Hf5C4N [Immm] was studied in DFT-r2SCAN (remark: metallic, and in good metals electrons carry most of the heat), where its bulk-to-shear modulus ratio equals 1.23, its v_l equals 6.40 km/s, its S-wave velocity V_S equals 3.99 km/s, its average elastic wave velocity v_m equals 4.40 km/s, its Debye temperature (Θ_D) equals 567 K and its minimum lattice thermal conductivity equals 1.5 W/(m K).